Simulation summary

compound & space group & case & functional & remark & result \\
\hline
Zr2Ti3Ge4 & P21/c & (100) surface, 13.0 Å film & HISS & - & density of states within about 0.2 eV of the Fermi level 0.476 states/eV per atom \\
ScPd₆Sn₂(101̄0) & P6̄2m, no. 189 & 6.5 Å film & PBEsol & doubtful & density of states within about 0.2 eV of the Fermi level 0.367 states/eV per atom \\
RhNi₄Cu₄(100) & I4/mmm, no. 139 & 7.6 Å film & HSE06 & doubtful: the run may have ended in a false, metastable or unconverged electronic or spin state & density of states within about 0.2 eV of the Fermi level 0.202 states/eV per atom; spin polarisation near the Fermi level 7.64 %; largest spin moment on one atom 1.062 μB \\
BaCa₂Mg₂In₂(112̄0) & R3̄m, no. 166 & 7.6 Å film & AM05 & - & density of states within about 0.2 eV of the Fermi level 0.947 states/eV per atom \\
HfMn₂(101̄0) & P6₃/mmc, no. 194 & 8.4 Å film & r2SCAN & doubtful & density of states within about 0.2 eV of the Fermi level 0.904 states/eV per atom; spin polarisation near the Fermi level 3.77 %; largest spin moment on one atom 3.656 μB \\
SrPtCuAl₅(010) & Imm2, no. 44 & 10.9 Å film & PBEsol & - & density of states within about 0.2 eV of the Fermi level 0.379 states/eV per atom \\
Ba3LaO4 & C2/m & (010) surface, 5.7 Å film & r2SCAN & - & density of states within about 0.2 eV of the Fermi level 0.261 states/eV per atom \\
TiCoNiCu & P4mm, no. 99 & - & LDA & - & density of states within about 0.2 eV of the Fermi level 0.548 states/eV per atom; mean Fermi velocity 1.888 10⁵ m/s; largest spin moment on one atom 0.000 μB \\
NiTeS & P3m1 & sheet, 4 layers & LDA & - & density of states within about 0.2 eV of the Fermi level 0.478 states/eV per atom \\
UPt(001) & Cmcm, no. 63 & 6.0 Å film & PBEsol+SOC & doubtful & density of states within about 0.2 eV of the Fermi level 2.861 states/eV per atom; largest spin moment on one atom 1.200 μB; largest orbital moment on one atom, in size 1.017 μB \\
Mn₃C₂(0001) & R3̄c, no. 167 & 8.8 Å film & PBEsol & - & density of states within about 0.2 eV of the Fermi level 0.872 states/eV per atom; spin polarisation near the Fermi level -21.24 %; largest spin moment on one atom 2.043 μB \\
PdHg(110) & P2₁3, no. 198 & 11.0 Å film & PBEsol & - & density of states within about 0.2 eV of the Fermi level 0.371 states/eV per atom \\
Pd3Sn4 & R-3m & (10-11) surface, 7.3 Å film & PBEsol & doubtful & density of states within about 0.2 eV of the Fermi level 0.426 states/eV per atom \\
Ru₃Pt₂Ag(010) & Cm, no. 8 & 8.1 Å film & mBEEF & - & density of states within about 0.2 eV of the Fermi level 1.250 states/eV per atom \\
Ir₂Rh(101) & P4/mmm, no. 123 & 10.5 Å film & HSE06 & - & density of states within about 0.2 eV of the Fermi level 0.757 states/eV per atom \\
SrMg₂Au & Cmcm, no. 63 & - & r2SCAN & - & density of states within about 0.2 eV of the Fermi level 0.507 states/eV per atom \\
Au₂Sn(110) & I4/mmm, no. 139 & 13.1 Å film & r2SCAN+SOC & doubtful & density of states within about 0.2 eV of the Fermi level 0.370 states/eV per atom \\
IrCo2Ga & F-43m & (110) surface, 6.2 Å film & r2SCAN & - & density of states within about 0.2 eV of the Fermi level 0.588 states/eV per atom; spin polarisation near the Fermi level -52.20 %; largest spin moment on one atom 2.304 μB \\
Ni₃Cu₇(110) & C2/m, no. 12 & 10.2 Å film & r2SCAN+rVV10 & - & density of states within about 0.2 eV of the Fermi level 0.702 states/eV per atom \\
Sc3As2S & - & (10-10) film, about 10 Å thick ({211} on the underlying cubic axes), with In for the outermost Sc & HSE06 & - & density of states within about 0.2 eV of the Fermi level 0.121 states/eV per atom \\
CaMnIrGe₂(100) & I4̄m2, no. 119 & 8.0 Å film & PBEsol & - & density of states within about 0.2 eV of the Fermi level 0.508 states/eV per atom; spin polarisation near the Fermi level 6.13 %; largest spin moment on one atom 3.189 μB \\
Au2Zn2In & I4/mmm & (101) surface, 10.7 Å film & HSE06 & - & density of states within about 0.2 eV of the Fermi level 0.253 states/eV per atom \\
CaZr4Zn5 & P4/mmm & (101) surface, 6.6 Å film & AM05 & - & density of states within about 0.2 eV of the Fermi level 1.205 states/eV per atom \\
Sr₃Au₄Al₂ & C2/m, no. 12 & - & HSE06 & - & density of states within about 0.2 eV of the Fermi level 0.464 states/eV per atom \\